DFT results

(0001) face of ruthenium with 25% of its hcp hollows filled by oxygen in a 2×2 superstructure, surface Ru atom (bonded to 9 Ru, and to N of the adsorbate; 1.2 Å below the adsorbate-free surface's top heavy atom) beside intact adsorbed NH3, coverage 0.99 × 10¹⁴ cm⁻² / RPBE ΔSCF on r2SCAN+rVV10 geometries / core-level Ru 3d5/2 binding energy (from the Fermi level, calibrated to one measured line): 279.75 eV / core-level Ru 3d5/2 binding-energy shift (relative to the substrate's own line): -0.25 eV